{"formula": "Cs2LiBiCl6", "sg": "Fm-3m", "xc": "GGA-PBEsol", "bulk modulus [GPa]": 23}
{"formula": "TiV2Mo", "sg": "Immm, #71", "xc": "r²SCAN", "bulk modulus [GPa]": 181}
{"formula": "GaAl3B2N6", "sg": "P3m1, #156", "xc": "PET-OMat-S (machine-learned potential)", "bulk modulus [GPa]": 217}
{"formula": "Lu3Zn4Si2", "sg": "P-62m", "xc": "HSE", "bulk modulus [GPa]": 88}